First-principles data

r²SCAN gives lithium barium technetium nitride (LiBa2TcN4) (space group P21/m, No. 11) an electron effective mass along c of 0.51 m_0, an effective mass of electrons along the crystallographic b axis of 0.69 m_0 and an effective mass of electrons normal to the (100) plane of 2.5 m_0.